Simulation summary

Formula	Symmetry	System	Theory	Remark	Result
monoclinic HfO$_2$ with a fluorinated (001) face carrying bridging fluorine at an areal density of 7.6 nm⁻²	-	Cl atom (bonded to Ti, and to Hf of the surface; one of 2 alike) of intact adsorbed TiCl4, adsorbate coverage of 0.95 per nm²	r²SCAN+rVV10	one of several forms of this termination; the surface is metastable, as it has a lower form	Cl-Ti bond distance 2.38 angstrom; chlorine–hafnium bond distance to the surface 2.69 angstrom; height above the topmost non-hydrogen atom of the adsorbate-free surface 1.3 angstrom
Gd-doped polar orthorhombic HfO$_2$ (Pca2₁) with Gd on 6.25% of cation sites and charge-compensating vacancies on 1.56% of O sites	-	uniform switching with polar-spacer interchange, (111) film, ε$_{biax}$ = -3%, one quasirandom Hf$_{30}$Gd$_2$O$_{63}$ cell	r²SCAN+rVV10	-	mean anion displacement between the two polarization states, relative to the cations 0.575 angstrom; path-averaged Z* per anion -1.96 e
elemental ruthenium (Ru)	No. 194	ordered alloy with Os substituting for 1 of 16 Ru atoms, electrically neutral P$\bar{6}$m2 cell of Ru$_{15}$Os, tensile test along [0001], fully relaxed apart from the imposed strain	DFT-r2SCAN	-	d(Ru–Ru) (most elongated Ru–Ru bond, tensile strain ε = 0%) 2.646 angstrom; d(Ru–Ru) (most elongated Ru–Ru bond, tensile strain ε = 1%) 2.662 angstrom; d(Ru–Ru) (most elongated Ru–Ru bond, tensile strain ε = 2.5%) 2.686 angstrom; d(Ru–Ru) (most elongated Ru–Ru bond, tensile strain ε = 5%) 2.729 angstrom; d(Ru–Ru) (most elongated Ru–Ru bond, tensile strain ε = 7.5%) 2.773 angstrom; d(Ru–Ru) (most elongated Ru–Ru bond, tensile strain ε = 8.8%) 2.798 angstrom
protolytic cleavage of a ligand from Ta(CH$_3$)$_3$Cl$_2$ by CH$_3$C(O)OH yielding Ta(CH$_3$C(O)O)(CH$_3$)$_2$Cl$_2$ and CH$_4$ in the gas phase	-	-	transition-state theory with Eckart tunneling on r²SCAN-D4//ωB97X-D3(BJ)	the same calculation in ωB97M-V missed its lab check on rates	log10(k$_∞$/cm³ molecule⁻¹ s⁻¹) at 100 °C -15.2; log10(k$_∞$/cm³ molecule⁻¹ s⁻¹) at 200 °C -15.3; log10(k$_∞$/cm³ molecule⁻¹ s⁻¹) at 300 °C -15.3; log10(k$_∞$/cm³ molecule⁻¹ s⁻¹) at 400 °C -15.3
alpha-quartz silicon(IV) oxide	-	pair made of a substitutional Sn impurity at the Si site and interstitial H, spin magnetic moments of 1 and 0 μB in charge states 0 and -1, respectively	DFT-r2SCAN	it has rearranged away from the named sites	configuration-coordinate difference ΔQ between the q = 0 and q = -1 equilibrium geometries 8.47 amu^½ Å; largest atomic displacement between the 0 and -1 charge states 0.53 angstrom
amorphous multicomponent oxide with In, Ga and Zn cations in a mole ratio of 4:1:1	-	O atom (neighbours In at 2.04 Å (which has 5 O), In at 2.13 Å (5 O), In at 2.30 Å (6 O); 3.77 Å from the defect) at an O vacancy holding one H (charge 0; as H on metal; the missing O was bonded to 3 In; nearest metals Ga at 2.0 Å, In at 2.3 Å, In at 2.3 Å, In at 2.6 Å and In at 3.7 Å)	LAK on r²SCAN geometries	not checked against measurements; a learned potential made the glass; the structure isn't a minimum in HSE06; it may ionize in a larger cell; this form is never the stable one in HSE06	¹⁷O isotropic hfcc -55.5 MHz; ¹⁷O hyperfine tensor eigenvalue closest to zero -41.3 MHz; ¹⁷O hyperfine coupling A$_{yy}$ (intermediate-magnitude principal value) -42.0 MHz; principal ¹⁷O HFCC (largest in magnitude) -83.3 MHz
a-HfO$_2$-coated a-InGaZnO$_4$	-	O atom (bonded to 1 Zn at 1.96 Å and 2 Hf at 1.98 to 2.36 Å; 2.1 Å into the amorphous HfO2 from the interface) in a stack	HSE06 ΔSCF	atoms' shifts narrowly missed their lab check; one small model of the interface	O 1s binding energy shift relative to the average inside the amorphous HfO$_2$ -0.34 eV
MgCl2(10-14)	-	ligand transfer Cl* + Hdmae → dmae* + HCl (dmae = 2-dimethylaminoethoxide), which hands dmae to a top Mg atom (originally bonded to 5 Cl), 1.56 nm² cell	rev-vdW-DF2//r²SCAN+rVV10	r2SCAN+rVV10 missed its lab check on barriers; a lower path may exist	barrier height measured from the adsorbed state 1.19 eV; TS energy relative to separated reactants -0.14 eV; reverse reaction barrier with the products still adsorbed 0.52 eV
monoclinic (P21/c) Hf0.5Zr0.5O2 with Sr on 3.12% of the cation sites, compensating vacancies on 1.56% of the O sites and uncompensated vacancies on 1.56% of the O sites	-	stress-free, one quasi-random Zr16Hf15SrO62 cell	DFT-r2SCAN	not checked against measurements	mean static k value at fixed strain 19.1; average ion-clamped dielectric constant ε$_∞$ 4.86; lowest eigenvalue of the clamped static dielectric tensor 15.8; intermediate principal component of the static permittivity tensor (clamped) 20.1; maximum principal static dielectric constant, strain-clamped 21.5
N$_2$H$_4$(ad) → 2 NH$_2$(ad) on Rh(211) (NH precoverage: 9.4 nm⁻²)	-	lateral cell area: 1.07 nm²	RPBE//rev-vdW-DF2	the barrier may be too high, as the path starts above the reactants' lowest state; the layer rearranges into a higher form than its reference, and a lower one may exist	intrinsic activation energy of the surface step, from the adsorbed reactant 1.12 eV; E$_{TS}$ − E(separately adsorbed products) 2.07 eV; TS energy shift, covered minus clean surface, gas-referenced 1.76 eV
O$_2$(ads) → 2 O(ads) on acac-covered Ir(111) (3.1 ligands nm⁻²)	-	1.61 nm² cell, acac: acetylacetonate	r²SCAN+rVV10//rev-vdW-DF2	the same calculation in rev-vdW-DF2 missed its lab check on clean surfaces' barriers; the layer rearranges into a lower form than its reference; an adsorbed state may be short-lived; the layer has a lower arrangement that the search missed; counts from the reactant's rearranged layer; the search may have missed a lower arrangement of the layer	intrinsic activation energy of the surface step, from the adsorbed reactant 0.12 eV
tungsten(IV) sulfide (WS$_2$)	No. 194	2H phase, stretched in the [2$\bar{1}$$\bar{1}$0] direction, transverse and shear stresses relaxed	rev-vdW-DF2	the structure may change to another form before the highest stress	true tensile stress at 21.2% strain 19.4 GPa; true tensile stress at 22.5% strain 19.3 GPa; true tensile stress at 25% strain 18.6 GPa
GeH4 adsorbed on Ge(100)-(2×1), with one H on each dimer atom	-	coverage 0.78 per nm², intact	RPBE-D3//r²SCAN+rVV10	not checked against measurements	adsorption energy, defined as E(adsorbate/surface) − E(surface) − E(free adsorbate) -0.20 eV
*MoBr$_4$ → *MoBr$_3$ + *Br on Mo(110) predosed with aluminum to 14.3 atoms nm⁻²	-	lateral cell area: 1.12 nm²	optB88-vdW//rev-vdW-DF2	the same calculation in rev-vdW-DF2 missed its lab check on clean surfaces' barriers; the clean surface's value is doubtful	TS energy shift, covered minus clean surface, gas-referenced 2.70 eV
amorphous InZnO_x (In/Zn = 1/1)	-	Zn atom (bonded to 4 O; 3.19 Å from the defect) at an O vacancy with one H 4.1 Å away (charge -1; as H on metal; the missing O was bonded to 2 In and 2 Zn; the metals nearest to the vacant site are Zn at 1.6 Å, In at 1.8 Å, In at 2.5 Å, In at 3.1 Å and Zn at 3.3 Å)	HSE06 on r²SCAN geometries	such values missed their lab check; a learned potential made the glass; metals trap two of the electrons, and in HSE06 such forms are almost never as stable as charge +1	QCC C_Q for Zn-67 17.1 MHz
AlSb (F-43m) with Si on 3.12% of the Sb sites (5.4×10²⁰ cm⁻³)	-	periodic array of neutral dopants, at the undoped r2SCAN+rVV10 lattice, no spin-orbit coupling	LAK on r²SCAN geometries	not checked against measurements	scattering potential of the dopant for valence band holes (product of cell volume and r.m.s. matrix element, wave vector change 0.51 Å⁻¹, 0.21 eV from the band edge) 29 eV Å³
wurtzite gallium mononitride	-	pair made of a substitutional Ge impurity at the Ga site and a substitutional Zn impurity at the Ga site, charge 0, atom: Zn with 4 N at 2.00 to 2.07 Å, part of the defect	r²SCAN ΔSCF	such values missed their lab check, which had only other elements	Zn 2p core-level binding energy shift relative to substitutional Zn on the Ga site in charge state -1 0.50 eV; initial-state contribution to the Zn 2p core-level shift relative to substitutional Zn on the Ga site in charge state -1 0.50 eV; Zn 2p XPS shift due to final-state effects (referenced to zinc substituting for gallium in the -1 charge state) 0.00 eV
Si-O scission by H$_3$PO$_4$(aq) in SiF$_3$-OSn(OH)$_3$ (Sn silicate cluster)	-	plus 3 explicit H2O, etchant conc. 1 M, proceeding associatively	ωB97M-V/SMD//B3LYP-D4	this method missed its lab check; includes the metal's uptake of water; the metal may hold too few waters; forms with a further bridge, which can be much lower, were left out	relative electronic energy of the pre-reactive complex (separated reactants set to zero) -136.6 kJ mol⁻¹; electronic energy of the first saddle point (Si–O bond formation) measured from the separated reactants -105.4 kJ mol⁻¹; electronic energy of INT1 (adduct) relative to the isolated reactants -139.8 kJ mol⁻¹; relative electronic energy of TS2 (2 H transfers, separated reactants as zero) -103.4 kJ mol⁻¹; INT2 (adduct) electronic energy relative to infinitely separated reactants -120.6 kJ mol⁻¹; electronic energy of transition state 3, where the silicon–oxygen bond forms, relative to infinitely separated reactants -110.0 kJ mol⁻¹
rutile germanium(IV) oxide	-	substitutional Mo impurity at the Ge site, charge +1, spin 1/2, about D2h symmetry, nucleus: O with 3 Ge at 1.85 to 1.92 Å, 4.5 Å from the atom with the most spin, mean of 4 alike	r²SCAN on HSE06 geometries	-	¹⁷O quadrupole coupling constant 7.73 MHz; spin-up minus spin-down electron count in the atom's Voronoi cell 0.002 electrons
fourth transition state in the aqueous cleavage of the Ti-N bond of Ti(OOH)(OH)2-NHTi(OH)3 (a cluster model of titanium nitride in peroxide) by H2O2 (keeping its O-O bond)	-	3 further explicit waters, etchant at 1 mol/L, a path on which the metal first binds the new group; at this point: Ti-N breaks	B3LYP-D4/C-PCM	the vibrations don't confirm a saddle	Ti(central)–N(leaving) bond length 3.243 angstrom; magnitude of the imaginary frequency ν‡ 21 cm⁻¹
reaction of HF with Sn(OH)$_2$F–OSn(OH)$_3$ (model compound for SnO$_2$) that cleaves the Sn–O linkage in aqueous solution	-	pathway with the entering group first bound to the metal, at 1 M etchant with 3 more explicit waters	r²SCAN-D4/SMD//B3LYP-D4	this method missed its lab check; the metal has fewer neighbors than in many solids, so may react far more easily than its film; the metal may hold too few waters; ωB97M-V's barriers on metals are below measured ones; forms with a further bridge, which can be much lower, were left out	Gibbs energy of activation at 25 °C taken as the largest increase from the reactants or any preceding minimum 56.0 kJ mol⁻¹
corundum (aluminum(III) oxide)	-	substitutional Co impurity at the Al site, charge -1, spin 3/2, about C3 symmetry, nucleus: O with 3 Al at 1.81 to 1.93 Å and 1 Co at 2.14 Å, 2.14 Å from the atom with the most spin, mean of 3 alike	r²SCAN on HSE06 geometries	-	¹⁷O quadrupole coupling constant 2.24 MHz; spin-up minus spin-down electron count in the atom's Voronoi cell 0.048 electrons
mono-F-terminated Si(100)-(2×1) (one F bonded to each dimer atom)	-	etch step (*Si)2(*SiF)GeF + F(g) → (*Si)(*SiF)GeF2 + *Si• (F• breaking the Ge-Si back bond, from the Ge side; Ge in place of the reacting Si atom), A = 1.18 nm² per surface cell	rev-vdW-DF2//r²SCAN+rVV10	not checked against measurements; its electronic state is in doubt	ΔE$_{rxn}$ (separated reactants → product) -3.10 eV
pre-reactive complex for gas-phase ligand exchange between ScH$_2$Br and SiH$_4$ to form ScH$_3$ and SiH$_3$Br	-	in the singlet electronic state	ωB97M-V//ωB97X-D3(BJ)	not checked against measurements	enthalpy relative to the separated reactants at 298 K -31.9 kJ mol⁻¹
substitutional Cu on the Co site at the Σ3 (112)[1$\bar{1}$0] symmetric tilt grain boundary in CoSi$_2$ (fluorite structure)	-	Γ = 1/1.04 atoms/nm²	RPBE	not checked against measurements; the fracture surfaces are metastable	Rice-Wang change in work of separation per solute atom, solute at its most stable site on either fracture surface (negative if embrittling) -1.08 eV
aqueous Ge(OH)$_3$-OSiH$_3$ + HF reaction (Ge–O cleavage, SiGe oxide cluster model)	-	plus 2 explicit H2O, etchant conc. 1 M, proceeding associatively	r²SCAN-D4/SMD//B3LYP-D4	this method missed its lab check	Gibbs energy of activation at 25 °C taken as the largest increase from the reactants or any preceding minimum 24.8 kJ mol⁻¹; base-10 logarithm of the per-bond Eyring rate in s⁻¹ at 25 °C and an etchant concentration of 1 mol L⁻¹ 8.4
Pt(111) (clean surface)	-	ordered monolayer of the alcohol C10H5F17O (R-OH → RO* + ½ H2, R = 1H,1H,2H,2H-perfluorodecyl), molecular coverage 3.75 nm⁻², 1 per periodic cell	rev-vdW-DF2	not checked against measurements	energy change per molecule on reaction of the gas with the uncoated surface (negative if energy is released) -0.16 eV; areal reaction energy ΔE/A (uncoated surface and gas as reference, ΔE < 0 favorable) -0.6 eV/nm²; substrate workfunction (WF) before SAM deposition 5.99 eV
amorphous In-Ga-Zn oxide (In:Ga:Zn = 1:4:1)	-	O atom (bonded to 1 In and 2 Ga; 3.62 Å from the defect) at interstitial H (charge -1; as H on metal; nearest metals Zn at 1.8 Å, In at 1.9 Å, Ga at 2.9 Å, Zn at 2.9 Å and In at 3.1 Å)	HSE06 on r²SCAN geometries	such values missed their lab check; a learned potential made the glass; usually not the lowest form at this charge	nuclear quadrupole coupling constant C_Q of ¹⁷O 4.82 MHz
interfacial Ga in the Mo(110)/Si$_3$N$_4$(0001) coincidence interface (beta polymorph of Si$_3$N$_4$)	-	one impurity atom per 1.05 nm², near-coincidence match of 15:2 surface cells, in-plane rotation 19.5°, misfit accommodated by straining Si$_3$N$_4$ 3.6% and 1.5%	DFT-PBEsol	the same calculation in r2SCAN missed its lab check; an idealized interface, with no sites tried inside the Si3N4; the fracture surfaces are metastable	Rice-Wang embrittlement energy per solute atom, signed negative for embrittlers and positive for cohesion enhancers, solute ending up on the Mo fracture surface -0.85 eV
clean (110) facet of NiAl	-	ordered monolayer of the carboxylic acid C8H8O2 (R-COOH → RCOO* + ½ H2, R = benzyl)	optB88-vdW on rev-vdW-DF2 geometries	this kind of calculation missed its lab check	preferred areal density based on per-molecule energy (3.46 versus 4.33) 3.46 molecules/nm²
interstitial F near the interface of Si4O5N2 on Si(001)	-	0.6 Å into the amorphous Si4O5N2 from interface 2, bonded to 1 Si at charge +1, bonded to 1 Si at charge -1	DFT-r2SCAN	one site in one model; one charge is only metastable; includes a wider rearrangement of the stack; its rebonding leaves an atom further out short of a bond; the defect moves or rebonds away from this site; the same calculation in HSE06 missed its lab check	thermodynamic charge-state transition energy (0/-1) from the top of the silicon valence band 0.87 eV
short-circuited capacitor of tetragonal P4mm PbZr$_{0.5}$Ti$_{0.5}$O$_3$(001) with Ir-terminated IrAl(001) electrodes	-	16 cation planes thick, ending in (Zr,Ti)O2 below and PbO above, ordered alloy, CsCl-type IrAl strained to fit the film, abrupt single-domain model	PBEsol on r²SCAN+rVV10 geometries	not checked against measurements; the electrode is strained by up to 5.7%; an energy is sensitive to the k-mesh	energy asymmetry between the polar states, E(P$_{up}$) − E(P$_{down}$) -0.57 J/m²